First-principles data

a-InGaZnO4 (cooling rate 3 K/ps), O atom (bonded to 1 In and 2 Ga; 3.08 Å from the defect) at an O vacancy holding one H (charge -1; as H on metal; the missing O was bonded to 3 In; nearest metals In at 1.6 Å, In at 2.1 Å, In at 2.2 Å, Ga at 2.9 Å and Ga at 3.5 Å); r²SCAN (remark: not checked against measurements; a learned potential made the glass; metals trap two of the electrons, and in HSE06 such forms are almost never as stable as charge +1; without the cell's charged background, about 0.2 eV higher per unit of positive charge; with the core hole its sign may differ); O 1s BE shift (initial state only) vs. mean O BE of the defect-free film -0.55 eV; initial-state chemical shift of the O 1s XPS binding energy from the same atom's defect-free value 0.03 eV